2×1-reconstructed Si(100) slab with both atoms of every dimer singly F-terminated, C atom (in C2H5O; bonded to 3 H and C) of reacted Si(OEt)4 (split into C6H15FO3Si (with F from the slab, with no bond to the surface) and C2H5O (on Si)), coverage 0.85 per nm² | r2SCAN+rVV10 (remark: other products may be lower) | d_C-H 1.09 Å | C-C bond distance 1.51 Å | vertical offset Δz from the highest non-H atom of the pre-adsorption surface 1.2 Å
OH adsorbed on Ir(100), 1.19 nm² cell | optB88-vdW//rev-vdW-DF2 (remark: at best metastable in rev-vdW-DF2) | average formation energy per adsorbate with respect to H₂O and H₂ gases, 15.1 adsorbates/nm² 0.02 eV
an intermediate of the gas-phase oxidative addition Mo(CO)5 + HBr → MoHBr(CO)5, singlet, with both the old and the new bonds | PBE0-D3(BJ)//ωB97X-D3(BJ) (ωB97X-V for some structures) (remark: not checked against measurements) | relative enthalpy at 298 K (vs. separated reactants) -49.8 kJ mol⁻¹
Mo [Im3̄m], Cr_Mo at the unstable stacking fault along the 1/2[111̄] slip path on (112) | r2SCAN | Bader charge of Cr at the site nearest the fault plane 0.13 e | d_min(Cr–X) at the site nearest the fault plane, X = any neighboring atom 2.507 Å | Bader charge of Cr far from the fault 0.25 e | nearest-neighbor distance of Cr far from the fault 2.70 Å | relaxation volume at a bulk-like site far from the fault plane -3.7 Å³
one Ni adatom at the A step of Os(0001), the step with a square microfacet | r2SCAN+rVV10 (remark: this method missed its lab check on barriers) | Ed for hopping along the lower side of the step edge 0.985 eV | energy barrier for an adatom at the upper step edge to hop down to the lower terrace 0.550 eV
an extra Zr atom in amorphous Si3N4, charge 0, mean over cells' lowest sites | HSE06 on r2SCAN geometries (remark: not checked against measurements; a learned potential made the glass; the guest binds to a flaw of the glass in some cells) | solution energy relative to an isolated Zr atom -6.24 eV
Sn solute at the CSL-matched Cu(111)‖Mo(110) interface, one solute atom per 1.11 nm², matched at 10:8 surface cells, rotated by 5.3°, Mo strained by 0.3% and -1.7% | r2SCAN (remark: this method missed its lab check; an idealized interface, with no sites tried inside the Mo; the conductor would break within itself first) | Rice-Wang change in work of separation per solute atom, solute on the Cu fracture surface (negative if embrittling) -1.12 eV | Δ(2γ_int), solute on the Cu fracture surface -0.16 J m⁻²
MoN [Pnma], one S atom captured by the Mo monovacancy, S next to 5 Mo and 4 N, host N displaced off the lattice sites | r2SCAN+rVV10 on rescaled r2SCAN geometries (remark: not checked against measurements; the small cell strains the interstitial, raising its energy) | binding energy Eb between the vacancy and the S interstitial (zero-point vibrations omitted, positive if binding is favourable) 1.47 eV | zero-point-corrected vacancy binding energy E_bind of interstitial S (ZPE from r2SCAN, positive when binding is favorable) 1.47 eV
Fe ad-cluster of 4 atoms on Co(0001), lowest flat-lying form | RPBE | smallest Fe-Fe separation within the cluster 2.52 Å | nearest-neighbour distance to surface Co 2.31 Å | Bader net charge on the supported cluster (positive = electron-deficient) 0.59 e | ms of the cluster (Hirshfeld, net) 12.5 Bohr magnetons | cluster–substrate binding energy excluding the relaxation of the detached cluster (positive = bound) 8.54 eV
interfacial Ge in the Rh(111)/SiO₂(0001) coincidence interface (crystalline SiO₂, α-quartz structure, O-terminated), substituting for Rh 1.4 Å from the interface plane, towards the SiO2, one solute atom per 0.81 nm², matched at 13:4 surface cells, rotated by 13.9°, SiO2 strained by -1.5% and -1.5% | r2SCAN (remark: not checked against measurements; an idealized interface, with no sites tried inside the SiO2; may depend strongly on the coverage) | E_seg relative to a substitutional site in bulk Rh (negative if bound) -0.90 eV
zinc-blende ZnS(110) with 1 ML of H₂S (one per surface Zn), one-third dissociated into SH and H, band of the S-H stretch of hydrogen-bonded SH2 bonded to Zn (the lower in wavenumber of 2 such; one mode per cell) at the reacting site after the step S-H* + SiMe3(NMe2) → S-SiMe3* + HNMe2, 1.2 nm² cell | PBEsol (remark: the product may have lower forms) | harmonic frequency ω 1244 cm⁻¹
W(001)/o-Hf₀.₅Zr₀.₅O₂/W(001) capacitor with an excess of 6.0 O/nm², O atom (bonded to 2 W at 2.19 to 2.20 Å and 2 Hf at 2.23 to 2.25 Å; 2.6 Å from the defect's centre; 1.6 Å into the orthorhombic Hf0.5Zr0.5O2 from the electrode's outer plane that the polarization points away from) at an O vacancy (1.4 Å outside the electrode's outer plane that the polarization points away from) in a stack | r2SCAN ΔSCF (remark: atoms' shifts narrowly missed their lab check; one small model of the interface; the stack has a lower, rebuilt form; atoms move off their sites; the defect has rebonded away from its first site; the oxide's binding energies are probably too high) | O 1s BE (vs. EF, calibrated to one measured line) 530.40 eV